DFT results

formula; space group; theory; calculated min. direct gap [eV]
Ga5As3Te3; No. 8; hybrid DFT (HSE06); 0.86